{"formula": "polar Pca2₁ phase of HfO2 with 3.12 cat.% Mn and compensating vacancies on 1.56% of O sites", "case": "zero stress, single Hf31MnO63 SQS, homogeneous polarization switching via the tetragonal phase", "xc": "r²SCAN", "remark": "the same calculation in r2SCAN+rVV10 missed its lab check; real films switch at far lower fields", "intrinsic coercive field from the path's steepest slope (forward) [MV/cm]": 16.4, "intrinsic coercive field from the path's steepest slope (backward) [MV/cm]": 14.0}
{"formula": "hydrogenated amorphous silicon carbon nitride (SiCN:H) with 39 at.% H (model composition Si36N22C28H54)", "case": "reaction Si-H + H2S → Si-SH + H2 of one molecule with one Si-H bond, one site selected for low TS energy, d(Si–H) = 1.5 Å, attacked Si with 2 H, 1 N and 1 C neighbors, leaving H with 1 Si", "xc": "PBE0-D3(BJ) on r2SCAN+rVV10 geometries", "remark": "not checked against measurements; the glass is a bond-switching model", "energy of the molecule beside the bond before it reacts (relative to the free gas and the empty glass) [eV]": -0.47}
{"formula": "bare β-Ga2O3(010)", "case": "reaction Ga* + GeCl4(g) → [1 Ge in Ga's place, with 1 Cl adsorbed]* + GaCl3(g) at a top Ga atom (originally bonded to 3 O), 1.37 nm² cell", "xc": "HSE06-D3(BJ)//r2SCAN+rVV10", "remark": "not checked against measurements; the surface is metastable, as it has a lower form", "reaction energy of the conversion [eV]": -1.63}
{"formula": "zinc-blende indium phosphide", "case": "W atom occupying an In lattice site (WIn), defect charge +1, spin moment 2 μB, concentration 1·10²⁰ cm⁻³, neglecting scattering by free electrons and holes", "xc": "PBEsol (partly with r2SCAN force constants) + T-matrix and Boltzmann transport", "remark": "the same calculation in r2SCAN missed its lab check on dopants that give free carriers; the defect's scattering is probably a little low; leaves out scattering by the defect's spin or reorientation", "lattice thermal conductivity at 300 K (free paths limited by boundaries to 20 nm) [W/(m K)]": 3.67, "lattice thermal conductivity at 300 K (free paths limited by boundaries to 100 nm) [W/(m K)]": 8.16, "lattice thermal conductivity at 300 K (free paths limited by boundaries to 1000 nm) [W/(m K)]": 16.5}
{"formula": "4H-SiC", "sg": "P63mc", "case": "interstitial C, 4H polytype, charge 0, Cs symmetry, local vibrational mode: the highest of 4, mainly a stretch of C-C", "xc": "r²SCAN", "remark": "the ground state's spin is unsure", "share of the mode's kinetic energy (on a C 1.36 Å from the defect's C)": 0.52, "share of the mode's kinetic energy (on the defect's C)": 0.48, "angle of the motion from the c axis (for the defect's C) [degrees]": 58}
{"formula": "Ir(CH2CHCH2)3(ad) + H(ad) → Ir(CH2CHCH2)2(ad) + CH3CHCH2(ad) on IrSi(011) (Si termination, b < a < c)", "xc": "RPBE//rev-vdW-DF2", "remark": "this method puts whole depositions too far uphill", "reaction energy (each species adsorbed separately) [eV]": -1.25}
{"formula": "the reaction cyclo[C(CH2CH3)CH2CH2CHCHCH]* → cyclo[C(CH2CH3)CH2CHCHCHCH]* + H* on Ru(10-15)", "xc": "optB88-vdW//rev-vdW-DF2", "remark": "not checked against measurements", "reaction energy (each species adsorbed separately) [eV]": -0.36}
{"formula": "a-Al2O3 with OH coverage of 7.2 nm⁻²", "case": "C atom (bonded to 2 H, N and C; one of 2 alike) of intact adsorbed HNEt2, adsorption density 0.90 nm⁻²", "xc": "HSE06 ΔSCF on r2SCAN+rVV10 geometries", "remark": "not checked against measurements; one small patch, and a learned potential made the glass; the surface is metastable, as it has a lower form", "core-level C 1s binding-energy shift (relative to C bonded to 2 H, N and C in gaseous HNEt2) [eV]": 0.31}
{"formula": "gas-phase reaction As(NEt2)3 → AsH(NEt2)2 + EtN=CHMe", "xc": "transition-state theory on ωB97M(2)//PBE0-D3(BJ)", "remark": "not checked against measurements", "log10 of the high-pressure rate constant in s⁻¹ (200 °C)": -21.3, "log10 of the high-pressure rate constant in s⁻¹ (300 °C)": -15.2, "log10 of the high-pressure rate constant in s⁻¹ (400 °C)": -10.9}
{"formula": "aqueous cleavage of the Si-H bond of Si(OSiH3)3-H (a cluster model of silicon's native oxide) by water (helped by HF)", "case": "plus 3 explicit H2O, etchant conc. 1 M, proceeding associatively", "xc": "ωB97M-V/SMD//B3LYP-D4", "remark": "this method missed its lab check; the change with temperature is unreliable", "Gibbs energy barrier at 80 °C (largest rise from the reactants or any minimum reached first) [kJ/mol]": 126.9, "log10 of the Eyring rate per bond in s⁻¹ (80 °C, 1 mol/L of etchant)": -5.9}
{"formula": "InGaZnO4 (amorphous)", "case": "O atom (bonded to 1 In and 2 Zn; 1.63 Å from the defect) at interstitial H (charge -1; as a hydroxyl; nearest metals In at 2.4 Å, Zn at 2.5 Å, Ga at 2.6 Å, Zn at 2.9 Å and In at 3.0 Å)", "xc": "HSE06 on r2SCAN geometries", "remark": "such values missed their lab check; a learned potential made the glass; the structure isn't a minimum in HSE06; it may ionize in a larger cell; metals trap two of the electrons, and in HSE06 such forms are almost never as stable as charge +1; the sign means little, as η is near 1", "quadrupole coupling C_Q of ¹⁷O [MHz]": -2.70}
{"formula": "gas-phase reaction Pb(NEtMe)2 → Pb(NHMe)(NEtMe) + C2H4", "xc": "transition-state theory on CCSD(T)//PBE0-D3(BJ)", "remark": "not checked against measurements", "log10 of the high-pressure rate constant in s⁻¹ (200 °C)": -13.8, "log10 of the high-pressure rate constant in s⁻¹ (300 °C)": -9.0, "log10 of the high-pressure rate constant in s⁻¹ (400 °C)": -5.6}
{"formula": "cassiterite (tin dioxide)", "case": "Si atom occupying a Sn lattice site (SiSn), charge +1, spin 1/2, about C2v symmetry, nucleus: O with 1 Si at 2.13 Å and 2 Sn at 2.24 Å, with the most spin", "xc": "r2SCAN on HSE06 geometries", "quadrupole coupling eQVzz/h of ¹⁷O [MHz]": -8.82, "net spin on the atom (in its Voronoi cell) [electrons]": 0.719}
{"formula": "clean TiN(100)", "case": "reaction HfCp(OMe)3 → Hf(C5H5)(OMe)2* + OMe* (HfCp(OMe)3 = (cyclopentadienyl)trimethoxohafnium), 1.16 nm² periodic slab model", "xc": "optB88-vdW//r2SCAN+rVV10", "remark": "r2SCAN+rVV10 missed its lab check on barriers; crowded by its periodic images", "activation barrier (from the adsorbed state) [eV]": 1.34, "transition-state energy (relative to the separated reactants) [eV]": -1.82}
{"formula": "Cl_O in amorphous In-Ga-Zn-O (In:Ga:Zn = 3:2:1)", "case": "charge -1, as a chloride ion, with two electrons trapped near it, with Cl bonded to Zn at 2.51 Å, Ga at 2.51 Å", "xc": "r²SCAN", "remark": "a learned potential made the glass; the ion has left its site, so it's more like an interstitial near a neutral vacancy; in a larger cell the conduction band may take its electrons", "highest harmonic wavenumber of the defect's atoms, with the host held [cm-1]": 253, "Bader charge of that Cl [e]": -0.70}
{"formula": "the gas-phase reaction Lu(NMe2)3 → LuH(NMe2)2 + MeN=CH2", "xc": "ωB97M-V//PBE0-D3(BJ)", "remark": "not checked against measurements", "reaction enthalpy at 298 K [kJ/mol]": 178.3, "Gibbs energy of reaction at 298 K and 1 bar [kJ/mol]": 127, "Gibbs energy of reaction at 500 K and 1 bar [kJ/mol]": 90, "Gibbs energy of reaction at 700 K and 1 bar [kJ/mol]": 54}